DFT results

TlPrTe2 [R-3m, rhombohedral] by HSE06 (remark: 4f levels left out) → calculated bandgap 0.9 eV
CaBe(OH)4 [I222, orthorhombic] by HSE06 → calculated bandgap 6.7 eV